Formula; Space group; Case; Theory; Net spin moment of the cell [μB]; Largest spin moment on one atom [μB]
ilmenite CdO3Sn; #148; Ru incorporated on the Sn sublattice (Ru(Sn)), 1 in 8; r2SCAN+rVV10; 2.074; 1.588